1. 2H-SiC, under biaxial strain of -2.25% in the (10-10) plane, other dimensions fixed: GFN1-xTB (tight binding) E_strained − E_unstrained 19.25 meV per atom, mean biaxial stress (tension positive) -12.67 GPa